We ran EAM (force field) on WPt₁₂Cu₃ (space group P4/mmm, tetragonal) and found that its bulk elastic modulus is 250 GPa. We ran MACE-MPA-0 (machine-learned potential) on Hf4Mn2Fe5Co (space group C2/m) and found that its bulk elastic modulus is 161 GPa. When B1 scandium monophosphide is calculated with DFT-r2SCAN, the bulk elastic modulus is 102 GPa. When HfTi3Bi2P2 (space group P3m1) is calculated with MACE-MPA-0 (machine-learned potential), the bulk elastic modulus is 111 GPa. When Pd₂AuZn₃ (space group P4/mmm, tetragonal) is calculated with DFT-PBEsol, the bulk elastic modulus is 156 GPa. We ran SevenNet-l3i5 (machine-learned potential) on Mo₂CoRh₃Cu₂ (space group C222, orthorhombic) and found that its bulk elastic modulus is 203 GPa. When PdNi₅Te₈ (space group F-43m, cubic) is calculated with MACE-MPA-0 (machine-learned potential), the bulk elastic modulus is 75 GPa. When MgPb2I6 (space group C2/m) is calculated with MACE-MPA-0+D3(BJ) (machine-learned potential), the bulk elastic modulus is 14 GPa. We ran EAM (force field) on Pt₅NiCu₄ (space group P4/mmm, tetragonal) and found that its bulk elastic modulus is 198 GPa. When B19 TiAu is calculated with DFT-PBEsol, the bulk elastic modulus is 151 GPa. When RbLiH2Br2Cl2 (space group C2) is calculated with DFT-r2SCAN, the bulk elastic modulus is 13 GPa. When La₂Cr₂CSi₂ (space group I4/mmm, tetragonal) is calculated with SevenNet-0 (machine-learned potential), the bulk elastic modulus is 55 GPa. When FeCoNi₆ (space group Fm-3m, cubic) is calculated with MACE-MPA-0 (machine-learned potential), the bulk elastic modulus is 216 GPa. When BiSO (space group I4/mmm, tetragonal) is calculated with DFT-PBEsol, the bulk elastic modulus is 80 GPa. We ran PET-MAD-S 1.6 (machine-learned potential) on Ti₃Cu₃S₈ (space group R-3m, rhombohedral) and found that its bulk elastic modulus is 91 GPa. We ran DFT-PBEsol on AgCuGa4 (space group P4/mmm) and found that its bulk elastic modulus is 80 GPa. We ran PET-OMAD-S (machine-learned potential) on YLuN₂ (space group P-3m1, trigonal) and found that its bulk elastic modulus is 184 GPa. We ran DFT-PBEsol on Y₂Sc₂GeBiTe₂ (space group P2/m, monoclinic) and found that its bulk elastic modulus is 66 GPa. When Ti₆CrMn₂Ir₃ (space group Cmmm, orthorhombic) is calculated with PET-OMat-S (machine-learned potential), the bulk elastic modulus is 199 GPa. When HfSi2 (space group P21/m) is calculated with DFT-PBEsol, the bulk elastic modulus is 139 GPa. We ran DFT-PBEsol on Sr₂Ca₂Mg (space group I4/mmm, tetragonal) and found that its bulk elastic modulus is 17 GPa. We ran DFT-PBEsol on SnNi₂SeS₂ (space group C2/m, monoclinic) and found that its bulk elastic modulus is 69 GPa. We ran rev-vdW-DF2 on Sb₂Te₅ (space group C2/m, monoclinic) and found that its bulk elastic modulus is 15 GPa. When SnSi₂N₄ (space group P2₁/m, monoclinic) is calculated with DFT-PBEsol, the bulk elastic modulus is 194 GPa. We ran PET-OMat-S (machine-learned potential) on Sc₅AgSe₈ (space group F-43m, cubic) and found that its bulk elastic modulus is 58 GPa. When FePd2Au (space group P4/mmm) is calculated with DFT-PBEsol, the bulk elastic modulus is 188 GPa. When Rb₂MgZnAu₂Te₄ (space group C222, orthorhombic) is calculated with MACE-MPA-0 (machine-learned potential), the bulk elastic modulus is 16 GPa. We ran PET-MAD-S 1.6 (machine-learned potential) on Cd4HgS2Se3 (space group Cm) and found that its bulk elastic modulus is 52 GPa. When Li₂AgAsSe₂S₂ (space group Fmm2, orthorhombic) is calculated with DFT-r2SCAN, the bulk elastic modulus is 36 GPa. We ran SevenNet-0 (machine-learned potential) on Sc₆Ru₅Ge (space group Immm, orthorhombic) and found that its bulk elastic modulus is 140 GPa. We ran DFT-PBEsol on CaCuBi (space group P4/nmm, tetragonal) and found that its bulk elastic modulus is 50 GPa. We ran PET-OMat-S (machine-learned potential) on LaNi₄In₆ (space group I-42m, tetragonal) and found that its bulk elastic modulus is 86 GPa.